Computed values

cubic CaAuBi | LDA | theoretical VBM–CBM gap: 0.00 eV
Ta$_4$V$_4$FeCo$_3$ (P422) | HSE12 (remark: doubtful: the cell isn't fully relaxed) | theoretical VBM–CBM gap: 0.00 eV
Sn2Ge3SeTe4 (Imm2), (100) surface, 4.2 Å film | HSE06 | theoretical VBM–CBM gap: 0.77 eV
Au$_2$GeSb (R-3m), (11-20) face, d$_{slab}$ = 5.9 Å | PBEsol | theoretical VBM–CBM gap: 0.00 eV
Ba$_2$Ag$_3$Se$_2$S$_2$ (I4/mmm), (1 0 0) face, d$_{slab}$ = 7.1 Å | HSE06 | theoretical VBM–CBM gap: 0.00 eV
MoTlOCl4 (C2), sheet, 2 layers | LDA (remark: doubtful) | theoretical VBM–CBM gap: 0.00 eV
Ta$_2$MoPd (P4/mmm), (1 1 0) face, d$_{slab}$ = 4.6 Å | HSE06 | theoretical VBM–CBM gap: 0.00 eV
Sc$_6$As$_2$S (C2/m), (1 1 0) face, d$_{slab}$ = 7.0 Å | PBEsol | theoretical VBM–CBM gap: 0.00 eV